Computed values

formula & space group & case & method & remark & result \\
\hline
F_O defect in a-In-Ga-O (In/Ga = 1/5) & - & averaged over 4 defect sites whose anion is coordinated to 1 In and 1 Ga, electron chemical potential at the CBM, atomic reservoirs ½F2 and ½O2 & HSE06 & a learned potential made the glass; not checked against measurements; some of its traps are shallow in r2SCAN, and may ionise in a larger cell & E_f (q = -1) 0.51 eV \\
Al3Sc & No. 221 & one N atom captured by the Al monovacancy, N coordinated by 3 Al and 2 Sc & PBEsol on rescaled r2SCAN geometries & not checked against measurements & binding energy of interstitial nitrogen to the vacancy excluding ZPE (positive for attraction) 0.62 eV; energy released when the vacancy captures an interstitial N atom (positive if exothermic, with r²SCAN zero-point correction) 0.61 eV \\
oxygen vacancy near the a-Al2O3/a-In3GaZn2O8 interface & - & z = 3.9 Å into a-In3GaZn2O8 (z = 0 at interface 1), bonding neighbors: 1 Ga, 2 In, 1 Zn, EF = 0 at the a-In3GaZn2O8 VBM, O2 molecules as chemical potential reference & HSE06 & one site in one model; a charge may be bound only by the small cell; not checked against measurements & E_f (q = +1) 1.02 eV \\
bare monoclinic HfO2(-111) & - & one impact of a neutral 5 eV F atom, incident along the normal, on a line that passes 0.80 Å from O 1.2 Å below the top and 1.59 Å from Hf 1.2 Å below the top, slab at 0 K, depths below the host's highest atom, negative above it & r2SCAN molecular dynamics & the total energy wasn't well conserved; one trajectory, not a mean & net potential-energy increase ΔEp after 59.1 fs 0.77 eV; net potential-energy increase ΔEp after 87.6 fs 2.54 eV; net potential-energy increase ΔEp after 114.6 fs 2.24 eV; net potential-energy increase ΔEp after 144.6 fs 1.05 eV; net potential-energy increase ΔEp after 210.6 fs 0.70 eV; net potential-energy increase ΔEp after 252.3 fs -0.26 eV \\
zb-Al0.83Sc0.17N:La with La on 4.17% of cation sites & - & σ = 0, single SQS configuration, Al38Sc8La2N48 & r2SCAN+rVV10 & - & unit-cell volume per cation site 22.73 Å³ \\
SiO2 (amorphous, densified) & - & one Ar atom, site of lowest insertion energy in one supercell, nearest atom of the unperturbed glass 2.76 Å from its center, tightest contact Ar–O 2.88 Å & r2SCAN on r2SCAN+rVV10 geometries & not checked against measurements; the glass is a bond-switching model & solution energy (relative to the free gas, negative if bound) 0.29 eV \\
amorphous Si40O40N18C10H14 cell representing SiOCN with 11 at.% H & - & one Ne atom, at one cell's bottleneck, in a ring of 8 Si, 1 C, 2 N and 5 O atoms, centred 2.13 Å from the nearest atom of the undisturbed glass, closest contact Ne to H 2.23 Å, at the transition state & r2SCAN+rVV10 & the glass is a bond-switching model & net atomic charge on Ne (Bader) -0.02 e; max. atomic displ. (host atoms) 0.12 Å; host strain energy 0.01 eV \\
alpha-Al2O3 & - & hydrogen in an interstitial position (H_i), charge +1, C1 symmetry, local vibrational mode: the highest of 3, mainly a stretch of O-H & PBEsol at r2SCAN's lattice & rough, as the stretch pulls hard on its neighbours & harmonic frequency 2821 cm-1 \\
c-In2O3 & - & fluorine at the oxygen position adjacent to the indium vacancy (FO–VIn), charge -1, spin 1/2, on the In site with 6 O at a mean 2.19 Å, about C1 symmetry, nucleus: In with 6 O at 2.11 to 2.27 Å, 2.27 Å from the atom with the most spin & DD-PBE0 on HSE06 geometries & this charge is never the stable one; the sign means little, as η is near 1 & ¹¹⁵In nuclear quadrupole coupling constant -202 MHz \\
NiBi3 & No. 62 & r2SCAN cell and atomic positions, with c > a > b & LAK & without dispersion, so weakly bound layers or chains may lie too far apart & average carrier speed at the Fermi level 4.68 ×10⁵ m/s \\
Al monomer on Ru(0001) & - & non-reacted adsorption configuration & PBEsol & the same calculation in r2SCAN+rVV10 missed its lab check & atomic binding energy to the surface, referenced to the atom in vacuum (positive if bound) 4.50 eV \\
gas-phase reaction Ir(Me-amd)(C2H4)2 + NH3 → Ir(NH2)(C2H4)2 + HMe-amd & - & Me-amd: N,N'-dimethylacetamidinato & PBE0-D3(BJ) & not checked against measurements & ΔH_298K for the reaction 135.9 kJ/mol; molar reaction entropy Δ_rS_m at 298 K and 1 bar 36 J/(mol K) \\
F on O's site in amorphous InGaZnO4 of low density (5.24 g/cm³) & - & at an O site originally bonded to Zn at 1.99 Å, Zn at 2.00 Å, In at 2.05 Å, In at 2.16 Å, Fermi level at the conduction band minimum, against ½F2 and ½O2 & r2SCAN & a learned potential made the glass; not checked against measurements; one site in one model; in a larger cell the conduction band may take its electrons; the ion has left its site, so it's more like an interstitial near a neutral vacancy & E_f (q = -1) 0.15 eV \\
GaN & - & lithium at the gallium position (LiGa), charge 0, spin 1, about Cs symmetry, nucleus: Ga with 4 N at 1.91 to 1.96 Å, 3.84 Å from the atom with the most spin, mean of 2 alike & PBEsol on HSE06 geometries & - & CQ(⁶⁹Ga) -11.9 MHz; N↑ − N↓ in the atom's Voronoi cell 0.002 electrons \\
wurtzite CoO(0001) with 5.7 bridging OH per nm² (a model of native cobalt oxide) & - & reaction MoO2Cl2 → MoO2Cl* + Cl*, 1.40 nm² supercell, gas pressure 10 Pa & transition-state theory on HSE06-D3(BJ)//r2SCAN+rVV10 & r2SCAN+rVV10 missed its lab check on sticking probabilities; other bonds change too & log10 kr (reverse reaction, kr in s⁻¹) at 250 °C 5.9 \\
β-Si3N4(0001) with 6.0 OH and 6.0 NH per nm² & - & ordered monolayer of the aminosilane C16H21NSi (O-H* + R-SiMe2(NMe2) → O-SiMe2R* + HNMe2, R = biphenyl-4-yl), 2 molecules per nm², 1 per cell & BEEF-vdW on rev-vdW-DF2 geometries & not checked against measurements & SAM formation energy per molecule vs the unfunctionalized surface and gas-phase precursor (negative if exothermic) -1.34 eV \\
gaseous SbCl3(OH2) & - & name: aquatrichloroantimony & ωB97M-V//ωB97X-D3(BJ) & - & proportion of Cl 3p character in the vertically ionised molecular orbital 54 %; proportion of Sb 5p character in the vertically ionised molecular orbital 21 %; proportion of Sb 5s character in the vertically ionised molecular orbital 20 %; RMS radius of the orbital vacated by vertical ionization 2.2 Å \\
gas-phase reaction MoO2Br2 + Si(NH2)(OSiH3)3 → MoO2(NH2)Br + SiBr(OSiH3)3 & - & second reactant: a molecular model of an amino group on oxide; surface modeled: silicon oxynitride & PBE0-D3(BJ)//ωB97X-D3(BJ) & not checked against measurements; another of the model's groups binds in the highest saddle, which may lie too low & ΔH‡ (298 K, singlet path, vs. separated reactants) 18.1 kJ/mol \\
the gas-phase reaction [InEt3]2 → 2 InEt3 & - & - & PBE0-D3(BJ) & the dimer is a loose pair & dissociation enthalpy ΔH at 298 K 43.6 kJ/mol; molar reaction entropy Δ_rS_m at 298 K and 1 bar 218 J/(mol K) \\
Al3Nb & No. 139 & titanium at the aluminum position (TiAl), Al site (2b) in the TiAl3-type structure & r2SCAN + defect scattering theory & not checked against measurements; only the initial slope, as a whole at.% may add far less & isotropic average of the dilute-limit defect resistivity per at.% 62.6 μΩ cm per at.%; specific residual resistivity along the a axis (dilute limit) 78.1 μΩ cm per at.%; dilute-limit defect resistivity per at.% for current along c 31.6 μΩ cm per at.% \\
antiparallel bilayer of WSi2N4 in AbBcBbA BaAcAaB stacking & - & stacking sequence read from the bottom up, capital letters denote anions & LDA & not checked against measurements & interlayer spacing d (between the facing atomic planes) 2.850 Å; frequency of the shearing vibration between rigid layers 21.3 cm-1; interlayer breathing mode frequency in the rigid-layer approximation 26.6 cm-1 \\
the gas-phase dissociative electron attachment e⁻ + Et2S2 → CH3CH2SSCH2 + CH3⁻ & - & parent molecule: diethyl disulfide & r2SCAN-D4//ωB97X-D3(BJ) & not checked against measurements & 0 K thermochemical limit for the reaction 3.33 eV \\
La4Si4I3 & No. 12 & r2SCAN-relaxed structure, b < c < a & HSE06 + Boltzmann transport with a constant relaxation time & the same calculation in r2SCAN missed its lab check on Hall coefficients for a constant mean free path; without dispersion, so weakly bound layers or chains may lie too far apart; may not be converged; so anisotropic that a polycrystal's value can lie far from the mean; numerically unsure, as it hardly conducts in one direction & direction-averaged initial slope dρ_H/dB of the ordinary Hall resistivity at 295 K (negative if electron-like) -4.62 ×10⁻¹⁰ m³/C \\
excess oxygen atom in a-Ta50C25N25 & - & highest transition state along the easiest infinite diffusion path in a single cell, Ta neighbor distances 1.94/2.16/2.17 Å & r2SCAN & a learned potential made the glass & Bader atomic charge q(O) -1.24 e; approximate partial volume of O 8.1 Å³; displacement of the most displaced host atom (N) 0.96 Å \\
isolated neutral Rh–Pb atom pair & - & lowest electronic state found, unrestricted calculation & scalar-relativistic LDA & unlike r2SCAN's & net unpaired electron count at an internuclear distance of 1.3 Å 1 \\
fluorinated wurtzite ZnO(0001), with 5.6 bridging F per nm² & - & surface F atom (bonded to 3 Zn; level with the surface's top heavy atom; one of 6 alike) & r2SCAN ΔSCF on r2SCAN+rVV10 geometries & its lab check passed, but had no case like this; the slab has an unscreened polarization field & EB(F 1s) (E_vac = 0, calibrated to one experimental line) 689.44 eV \\
hydroxylated m-ZrO2(-111) at a bridging OH coverage of 4.5 nm⁻² & - & surface Zr atom (bonded to 7 O; 1.6 Å below the adsorbate-free surface's top heavy atom) beside reacted HCOOH (split into CHO2 (on Zr) and H (on O)), surface coverage 0.75 nm⁻² & r2SCAN ΔSCF on r2SCAN+rVV10 geometries & its lab check passed, but had no case like this; its calibration, in a metal, may not carry over; other products may be lower; less sure for a transition metal in a compound & Zr 3d5/2 binding energy (referenced to the vacuum level of the adsorbate-free surface, calibrated to one measured line) 185.88 eV \\
gas-phase reaction Ba(allyl)2 → Ba(allyl) + allyl & - & - & ωB97M(2)//PBE0-D3(BJ) & not checked against measurements & ΔH_diss(298 K) of the bond 234.1 kJ/mol \\
Cl* + NH3* → HCl* + NH2* on Si-terminated C54-structured TiSi2(111) & - & - & rev-vdW-DF2 & this method missed its lab check & Ea relative to separately adsorbed reactants 1.03 eV \\
TiB2 & No. 191 & molybdenum at the titanium position (MoTi), Δμi ≤ 0 and vacancy E_f ≥ 0 as the only bounds on the rich limits, no limits from other compounds & RPBE on r2SCAN geometries & not checked against measurements; may not be converged with the cell's size & solution energy of Mo under Ti-rich conditions, relative to bulk Mo 1.77 eV; solution energy of Mo under B-rich conditions, relative to bulk Mo -1.33 eV \\
single Mo atom on freestanding pristine monolayer PtSe2 in the 1T phase & - & adsorption configuration, supercell of 48 atoms excluding the adatom & HSE06+rVV10 on r2SCAN+rVV10 geometries & the spin state depends on the k-mesh & top filled electronic level, measured from the vacuum level on the side where the atom sits -4.67 eV; E_LUMO − E_vac (atom side) -4.07 eV \\
2H-WS2 & - & germanium at the tungsten position (GeW), μi = μi(pure element) for every species & HSE06 & a hybrid suits this metal reservoir poorly; not checked against measurements & ΔHf (EF = E_VBM + Eg/2) 5.07 eV; defect charge state q (EF at midgap) -1 e; energy of formation for net charge 0 with the electron chemical potential at the VBM 5.60 eV; energy of formation for net charge -1 with the electron chemical potential at the VBM 5.87 eV; energy of formation for net charge -2 with the electron chemical potential at the VBM 6.78 eV \\